Computed values

Crystal	Case	Theory	Remark	Quadrupole coupling C_Q of ¹¹⁵In [MHz]	Field-gradient asymmetry η
underdense amorphous InGaZnO₄ of density 4.75 g/cm³	In atom (bonded to 5 O and 1 H; to 6 O without the defect; 2.03 Å from the defect) at an O vacancy holding one H (charge +1; as H on metal; the missing O was bonded to 3 In; nearest metals In at 2.0 Å, In at 2.2 Å, In at 2.3 Å, Ga at 3.2 Å and Zn at 3.6 Å)	r2SCAN	such values missed their lab check, which had only other elements; a learned potential made the glass	207	0.85